Relaxed structures from a DFT study of the step Hf-O-H* + GaMe3 → Hf-O-GaMe2* + CH4 (earlier: HfCl4 binds at O-H and loses Cl as HCl, then H2O replaces the grafted group's Cl with OH, releasing HCl (three times)) on α-cristobalite SiO2(101) with 4.9 single silanols per nm²

They can include metastable forms, forms that only their symmetry keeps from distorting, and reference structures, such as a clean host or a free molecule. Many lattices were held, and may come from another functional. Learned potentials proposed many of the starting structures, and made any amorphous part.

A slab (2 C, 1 Ga, 23 H, 1 Hf, 67 O and 32 Si atoms), relaxed in r2SCAN+rVV10 with the first 40 atoms held:
126
Lattice="12.8567 0 0 -2.0524 12.6918 0 0 0 23" pbc="T T F"
H 7.08 2.814 4.75
H 3.353 5.987 4.75
H -0.375 9.16 4.75
H 8.755 12.333 4.75
H 1.73 0.184 5.224
H 10.859 3.357 5.224
H 7.132 6.53 5.224
H 3.405 9.703 5.224
O 5.86 1.102 6.082
Si 6.589 2.542 6.105
O 2.133 4.275 6.082
Si 2.862 5.715 6.105
O 11.262 7.448 6.082
Si -0.866 8.888 6.105
O 7.535 10.621 6.082
Si 8.264 12.061 6.105
O 9.266 0.518 6.524
O 5.539 3.691 6.524
O 1.812 6.864 6.524
O 10.942 10.037 6.524
Si 2.254 0.294 6.593
O 0 2.816 6.648
Si 11.383 3.467 6.593
O 9.129 5.989 6.648
Si 7.656 6.64 6.593
O 5.402 9.162 6.648
Si 3.929 9.813 6.593
O 1.675 12.335 6.648
O 2.383 1.84 7.04
O 11.512 5.013 7.04
O 7.785 8.186 7.04
O 4.058 11.358 7.04
Si 5.232 0.017 7.095
Si 1.505 3.19 7.095
Si 10.634 6.363 7.095
Si 6.907 9.536 7.095
O 7.806 2.577 7.164
O 4.078 5.75 7.164
O 0.351 8.923 7.164
O 9.48 12.096 7.164
Si 9.109 1.721 7.597
O 10.409 2.678 7.616
Si 5.377 4.893 7.605
O 6.681 5.848 7.615
Si 1.65 8.062 7.599
O 2.951 9.022 7.617
Si 10.779 11.238 7.599
O -0.773 12.192 7.617
O 5.252 0.666 8.576
O 1.545 3.833 8.575
O 10.639 7.014 8.573
O 6.92 10.159 8.585
O 8.949 1.132 9.096
O 5.184 4.318 9.102
O 1.453 7.448 9.078
O 10.567 10.658 9.09
Si 4.577 0.428 10.019
O 0.106 2.172 9.993
Si 0.888 3.591 10.025
O 9.194 5.389 10.028
Si 9.992 6.797 10.035
Si 6.29 9.922 10.047
O 1.758 11.696 9.985
O 5.469 8.533 10.075
O 3.58 1.632 10.395
O -0.133 4.795 10.361
O 8.993 8.016 10.389
O 5.288 11.159 10.382
Si 9.465 1.393 10.609
Si 5.691 4.531 10.628
Si 1.961 7.66 10.6
Si -1.758 10.864 10.605
O 7.156 3.883 10.834
O 3.423 7.026 10.834
O -0.297 10.202 10.778
O 10.916 0.752 10.889
O 9.574 2.959 10.948
O 2.103 9.237 10.924
O 5.823 6.093 11.006
O -1.599 12.431 10.965
O 5.762 0.443 11.138
Si 12.474 1.111 11.122
Si 8.687 4.304 11.123
O 11.178 6.795 11.133
Si 1.239 10.595 11.064
O 2.039 3.602 11.162
Si 4.95 7.445 11.178
O 7.454 9.976 11.164
Si 5.079 12.351 11.437
Si 3.372 2.766 11.547
Si -0.368 5.927 11.5
O 8.39 0.641 11.573
O 4.653 3.753 11.597
O 0.908 6.921 11.58
Si 8.792 9.135 11.552
O 10.063 10.133 11.602
O 1.494 11.2 12.535
O -0.143 1.755 12.599
O 8.819 4.892 12.626
O 5.208 8.009 12.662
H 0.768 1.727 12.925
H 9.704 5.111 12.944
O -0.711 5.23 12.929
O 4.773 11.677 12.933
O 3.047 2.104 12.987
O 8.629 8.493 13.024
H -0.314 4.372 13.115
H 7.808 8.019 13.195
H 4.606 8.602 13.192
H 5.256 10.87 13.174
H 3.72 1.586 13.475
Hf 2.785 11.292 13.984
O 3.829 9.657 14.2
H 1.113 7.723 14.271
H 2.445 6.581 14.444
O 4.904 0.53 14.457
H 5.527 1.139 14.857
C 1.842 7.321 14.978
O 1.822 10.518 15.59
Ga 2.989 8.741 15.659
H 1.302 6.805 15.775
H 1.128 10.809 16.182
H 4.857 8.247 17.321
C 4.025 8.956 17.299
H 4.439 9.965 17.358
H 3.413 8.779 18.186

A slab (2 C, 1 Ga, 23 H, 1 Hf, 67 O and 32 Si atoms), relaxed in rev-vdW-DF2 with the first 40 atoms held:
126
Lattice="12.8567 0 0 -2.0524 12.6918 0 0 0 23" pbc="T T F"
H 7.08 2.814 4.75
H 3.353 5.987 4.75
H -0.375 9.16 4.75
H 8.755 12.333 4.75
H 1.73 0.184 5.224
H 10.859 3.357 5.224
H 7.132 6.53 5.224
H 3.405 9.703 5.224
O 5.86 1.102 6.082
Si 6.589 2.542 6.105
O 2.133 4.275 6.082
Si 2.862 5.715 6.105
O 11.262 7.448 6.082
Si -0.866 8.888 6.105
O 7.535 10.621 6.082
Si 8.264 12.061 6.105
O 9.266 0.518 6.524
O 5.539 3.691 6.524
O 1.812 6.864 6.524
O 10.942 10.037 6.524
Si 2.254 0.294 6.593
O 0 2.816 6.648
Si 11.383 3.467 6.593
O 9.129 5.989 6.648
Si 7.656 6.64 6.593
O 5.402 9.162 6.648
Si 3.929 9.813 6.593
O 1.675 12.335 6.648
O 2.383 1.84 7.04
O 11.512 5.013 7.04
O 7.785 8.186 7.04
O 4.058 11.358 7.04
Si 5.232 0.017 7.095
Si 1.505 3.19 7.095
Si 10.634 6.363 7.095
Si 6.907 9.536 7.095
O 7.806 2.577 7.164
O 4.078 5.75 7.164
O 0.351 8.923 7.164
O 9.48 12.096 7.164
Si 9.111 1.717 7.619
O 10.418 2.679 7.648
Si 5.378 4.888 7.627
O 6.69 5.849 7.647
Si 1.651 8.057 7.621
O 2.96 9.023 7.649
Si 10.78 11.233 7.621
O -0.763 12.192 7.648
O 5.252 0.676 8.588
O 1.55 3.845 8.585
O 10.639 7.026 8.584
O 6.92 10.169 8.597
O 8.939 1.111 9.123
O 5.172 4.298 9.13
O 1.443 7.429 9.108
O 10.549 10.646 9.12
Si 4.57 0.432 10.04
O 0.117 2.154 10.009
Si 0.883 3.595 10.041
O 9.195 5.377 10.05
O 1.764 11.679 10.009
Si 9.982 6.805 10.055
O 5.469 8.518 10.099
Si 6.28 9.927 10.067
O 3.545 1.632 10.414
O -0.167 4.794 10.369
O 8.96 8.021 10.408
O 5.251 11.161 10.397
Si 9.482 1.369 10.643
Si 1.972 7.632 10.639
Si -1.748 10.839 10.642
Si 5.706 4.504 10.663
O -0.286 10.142 10.79
O 10.935 0.697 10.914
O 7.173 3.825 10.854
O 3.437 6.969 10.867
O 9.627 2.944 10.985
O 5.871 6.075 11.048
O 2.148 9.217 10.972
O -1.548 12.412 11.014
Si 1.25 10.57 11.099
O 5.752 0.474 11.18
Si 12.496 1.092 11.16
O 2.032 3.636 11.198
Si 8.704 4.282 11.161
O 11.17 6.827 11.171
Si 4.967 7.422 11.22
O 7.44 10.01 11.205
Si -0.388 5.919 11.537
Si 5.065 12.351 11.478
O 8.401 0.629 11.63
Si 3.357 2.765 11.589
O 0.913 6.9 11.64
Si 8.773 9.136 11.597
O 4.664 3.736 11.657
O 10.069 10.12 11.663
O -0.135 1.757 12.646
O 1.477 11.182 12.585
O 8.819 4.869 12.679
O 5.225 7.988 12.719
H 0.787 1.726 12.979
O 3.005 2.094 13.035
H 9.715 5.08 13.006
O -0.758 5.199 12.964
O 4.749 11.669 12.984
H -0.387 4.312 13.124
O 8.587 8.481 13.076
H 7.731 8.044 13.241
H 5.249 10.861 13.233
H 4.606 8.584 13.252
H 3.687 1.578 13.538
Hf 2.755 11.27 14.059
H 1.111 7.672 14.329
O 3.817 9.633 14.265
O 4.868 0.523 14.526
H 2.445 6.512 14.53
H 5.508 1.135 14.919
C 1.833 7.265 15.052
Ga 2.987 8.689 15.74
O 1.784 10.489 15.663
H 1.28 6.761 15.859
H 1.076 10.783 16.255
H 4.882 8.225 17.394
C 4.038 8.933 17.378
H 4.443 9.954 17.425
H 3.426 8.753 18.275

A slab (2 C, 1 Ga, 23 H, 1 Hf, 67 O and 32 Si atoms), relaxed in PBEsol with the first 40 atoms held:
126
Lattice="12.8567 0 0 -2.0524 12.6918 0 0 0 23" pbc="T T F"
H 7.08 2.814 4.75
H 3.353 5.987 4.75
H -0.375 9.16 4.75
H 8.755 12.333 4.75
H 1.73 0.184 5.224
H 10.859 3.357 5.224
H 7.132 6.53 5.224
H 3.405 9.703 5.224
O 5.86 1.102 6.082
Si 6.589 2.542 6.105
O 2.133 4.275 6.082
Si 2.862 5.715 6.105
O 11.262 7.448 6.082
Si -0.866 8.888 6.105
O 7.535 10.621 6.082
Si 8.264 12.061 6.105
O 9.266 0.518 6.524
O 5.539 3.691 6.524
O 1.812 6.864 6.524
O 10.942 10.037 6.524
Si 2.254 0.294 6.593
O 0 2.816 6.648
Si 11.383 3.467 6.593
O 9.129 5.989 6.648
Si 7.656 6.64 6.593
O 5.402 9.162 6.648
Si 3.929 9.813 6.593
O 1.675 12.335 6.648
O 2.383 1.84 7.04
O 11.512 5.013 7.04
O 7.785 8.186 7.04
O 4.058 11.358 7.04
Si 5.232 0.017 7.095
Si 1.505 3.19 7.095
Si 10.634 6.363 7.095
Si 6.907 9.536 7.095
O 7.806 2.577 7.164
O 4.078 5.75 7.164
O 0.351 8.923 7.164
O 9.48 12.096 7.164
Si 9.113 1.719 7.613
O 10.415 2.681 7.636
Si 5.38 4.891 7.623
O 6.687 5.85 7.634
Si 1.652 8.059 7.616
O 2.957 9.024 7.637
Si 10.781 11.236 7.616
O -0.764 12.192 7.636
O 5.245 0.657 8.591
O 1.555 3.839 8.581
O 10.635 7.013 8.585
O 6.905 10.158 8.598
O 8.964 1.124 9.121
O 5.197 4.326 9.136
O 1.45 7.447 9.107
O 10.561 10.673 9.122
Si 4.577 0.437 10.049
O 0.109 2.167 10.003
Si 0.889 3.596 10.035
O 9.165 5.409 10.067
Si 9.987 6.811 10.059
O 5.453 8.539 10.124
Si 6.281 9.93 10.074
O 1.758 11.698 10.057
O 3.569 1.648 10.411
O -0.15 4.801 10.354
O 8.995 8.047 10.407
O 5.272 11.173 10.417
Si 9.479 1.405 10.643
Si 1.954 7.65 10.643
Si 11.094 10.877 10.648
Si 5.692 4.541 10.678
O -0.305 10.189 10.823
O 7.156 3.881 10.917
O 3.419 7.01 10.889
O 10.93 0.761 10.964
O 9.595 2.979 10.969
O 2.105 9.23 10.984
O -1.577 12.444 11.029
O 5.833 6.105 11.074
Si 1.232 10.588 11.132
O 5.767 0.485 11.172
Si 12.496 1.135 11.177
O 2.032 3.631 11.188
Si 8.694 4.318 11.185
O 11.175 6.813 11.167
Si 4.944 7.457 11.249
O 7.45 10.011 11.194
Si -0.383 5.91 11.526
Si 5.08 12.371 11.479
O 8.401 0.659 11.622
Si 3.358 2.773 11.583
O 0.903 6.904 11.637
Si 8.783 9.152 11.592
O 4.647 3.76 11.652
O 10.059 10.154 11.664
O -0.087 1.816 12.643
O 1.471 11.167 12.628
O 8.875 4.883 12.7
O 5.204 8.02 12.741
H 0.853 1.8 12.933
O -0.748 5.171 12.941
O 3.001 2.102 13.021
H 9.791 5.086 12.978
O 4.759 11.728 12.996
H -0.416 4.259 13.051
O 8.591 8.504 13.068
H 7.723 8.086 13.226
H 4.609 8.654 13.274
H 5.172 10.87 13.261
H 3.681 1.564 13.522
Hf 2.793 11.334 14.034
O 3.899 9.719 14.24
O 4.83 0.597 14.431
H 1.512 7.556 14.578
H 5.469 1.232 14.787
H 2.737 6.487 15.31
C 2.117 7.383 15.481
O 1.97 10.612 15.732
Ga 3.251 8.911 15.864
H 1.439 7.169 16.324
H 1.39 10.974 16.418
H 5.312 8.68 17.341
H 4.787 10.383 17.29
C 4.43 9.343 17.354
H 3.921 9.205 18.322
